Calculations on one Cu atom on free-standing monolayer 1H-MoS2 with a vacancy of one Mo and all its six S neighbours with r²SCAN+rVV10 (remark: not checked against measurements; the empty opening is metastable; the atom falls into the opening, which then holds it; leaving the opening costs more) yield a through-sheet diffusion barrier from where the atom lands of 0.00 eV.
With r²SCAN+rVV10, we obtain for the etch step *TiCl3 + HCl(g) → *TiCl3-Cl + H (on 1 O) (HCl splitting its H-Cl bond; once the site has reacted with 3 HCl) on bare anatase TiO2 (101) slab (1.16 nm² supercell) (remark: the saddle covers only a later part of the step; the saddle may be that of another motion) a ZPVE correction to the activation barrier from the adsorbed state of 0.00 eV and a ΔZPE of the transition state relative to the separated reactants of 0.04 eV.
Calculations on the gas-phase dissociative electron attachment e⁻ + VO(OMe)2 → VO(OMe)⁻ + OCH3 with ωB97M-V//ωB97X-D3(BJ) (remark: not checked against measurements; unsure, as CCSD(T) disagrees) yield a thermochemical threshold at 0 K of 2.87 eV.
Calculations on the gas-phase reaction Al(dmap)Cl2 → AlHCl2 + CH3N(CH3)CH2C(CH3)O (dmap: 1-dimethylamino-2-propoxide) with CCSD(T)//PBE0-D3(BJ) (remark: the same calculation in ωB97M-V missed its lab check on main-group barriers; the saddle lies below the separated products) yield a ΔH‡_298 (single step) of 257.3 kJ/mol.
With RPBE, we obtain for a vacant O site near the interface of the HfO2/SiO2 stack on the (001) face of Si (2.6 Å into the amorphous SiO2 from interface 1, the upper (001) face of Si against SiO2, total charge 0, reaction: among the atoms of Si-Si + HF, a step that breaks F-H and forms Hf-O, O-Hf, Si-H and Si-F) (remark: one path at one site in one model; a more direct path may be much lower; the reactants have a lower arrangement; not checked against measurements) a forward energy barrier of 0.66 eV.
With HSE06-D3(BJ)//r²SCAN+rVV10 with a CCSD(T) cluster correction, we obtain for the etch step H(g) → H (on the site's own Si), with the surface's Ge-Si (the named bond) parted (the first reaction of H• near the Si-Ge back bond of (*Ge)(*Si)(*SiH)SiH; Ge in place of one of the site's Si neighbours) on Si(100) 2×1 with both atoms of every dimer bearing one H (1.18 nm² supercell) (remark: not checked against measurements) an E(product) − E(separated reactants) of -1.04 eV.
With r²SCAN+rVV10, we obtain for a free-standing α-Ga2O3(11-20) slab (corundum, R-3c) with 4 cation layers (clean slab, indexed to a 5.0 × 5.0 × 13.4 Å bulk cell) (remark: not checked against measurements; it may have no barrier to the lower form; only metastable; the k-mesh can miss a band edge) an electron affinity χ referenced to the bulk CBM on the side with the higher vacuum level of 5.16 eV and an E_vac − E_CBM(bulk) at the face with the lower vacuum level of 4.87 eV.
Calculations on a Cl atom (bonded to Si, and to Ir of the surface; one of 2 alike) of intact adsorbed SiHCl3 on Ir(111)-(2×2) with 0.25 ML of O in fcc sites (areal coverage of 0.98 per square nanometer) with PBEsol ΔSCF on r²SCAN+rVV10 geometries (remark: not checked against measurements; partly dissociated, with a bond stretched by over 18%; at best metastable, as a reacted form is lower) yield a Cl 2p3/2 binding energy plus the adsorbate-free surface's work function minus the 2p3/2 binding energy of Cl bonded to Si in gaseous SiHCl3 of -2.70 eV.